Calculated properties

HSE06 hybrid DFT gives a (V_N + 2H) defect near the interface of Si₃N₄ on the polar surfaces of Al₀.₂₅Ga₀.₇₅N (cation-polar (0001) Al₀.₂₅Ga₀.₇₅N/Si₃N₄ interface #1, site 1.4 Å into Al₀.₂₅Ga₀.₇₅N) (remark: one site in one model; the passivant doesn't stay bonded at the defect; its depth differs with its charge; not checked against measurements) a final-minus-initial energy of the passivation reaction, exchanging atoms with molecular H₂, at EF = Ev + Eg/2 of Al₀.₂₅Ga₀.₇₅N of -0.34 eV.
r2SCAN+rVV10 predicts that (benzene)(1,3-cyclohexadiene)ruthenium adsorbed on Ru(0001), with a quarter layer of O in hcp hollows (2×2) (coverage 0.99 per nm², intact) (remark: partly dissociated, with a bond stretched by over 18%; at best metastable, as a reacted form is lower in r2SCAN+rVV10) has a slab deformation energy of 0.14 eV, an adsorbate deformation energy of 2.73 eV, an E_int between the deformed adsorbate and surface of -4.31 eV and an Ec^nl contribution to E_ads of -0.98 eV.
r2SCAN molecular dynamics predicts that the recoil ejection of InCl from the surface of OH-bearing amorphous InGaZnO₄ in reconstructed form, with OH exchanged for Cl at 3.4 per nm² (single 14.02 eV recoil event, entire InCl fragment knocked perpendicularly away from the surface, initially held by 4 In–O bonds with its In atom 1.89 Å lower than the highest atom, lateral cell area 1.16 nm², 0 K) (remark: a learned potential made the glass) has a polar emission angle of InCl(OH) on clearing the surface of 6 °, a parallel kinetic energy E∥ of InCl(OH) on clearing the surface of 0.01 eV, a ro-vibrational KE of InCl(OH) upon detachment from the surface of 0.57 eV, an Ek(slab) when the InCl(OH) gets clear of the surface of 2.17 eV and a maximum slab-atom displacement d_max as the InCl(OH) clears the surface of 2.64 Å.
r2SCAN meta-GGA predicts that a Ga atom (bonded to 4 O; 3.12 Å from the defect) at an O vacancy holding one H (charge -1; as H on metal; the missing O was bonded to 1 In, 1 Ga and 1 Zn; nearest metals Ga at 1.5 Å, In at 1.8 Å, Zn at 2.3 Å, In at 3.4 Å and Ga at 3.6 Å) in In-Ga-Zn oxide (amorphous, 1:4:1 metal atomic ratio) (remark: not checked against measurements; a learned potential made the glass; metals trap two of the electrons, and in HSE06 such forms are almost never as stable as charge +1; without the cell's charged background, about 0.2 eV higher per unit of positive charge; with the core hole its sign may differ) has a Ga 1s XPS binding energy shift (initial-state approximation) referenced to the mean of all Ga sites in the defect-free film of -0.31 eV and a Ga 1s BE shift (initial state only, same atom, defective minus pristine) of -0.14 eV.